crystal; symmetry; method; result
Au1 Br4 Tl1; C2/m; rVV10; "arithmetic mean of the Voigt and Reuss shear moduli 5.18 GPa; aggregate Young's modulus Y (VRH) 14.16 GPa; Poisson's ratio (Voigt–Reuss–Hill average) 0.366"
V3W3Cr2; Immm; PET-OMat-S (machine-learned potential); "arithmetic mean of the Voigt and Reuss shear moduli 80.73 GPa; aggregate Young's modulus Y (VRH) 217.6 GPa; Poisson's ratio (Voigt–Reuss–Hill average) 0.347; aggregate compressional wave velocity V_P 5.370 km s⁻¹; transverse wave speed c_T in a polycrystalline solid 2.596 km s⁻¹; Debye temperature (elastic) 360.4 K"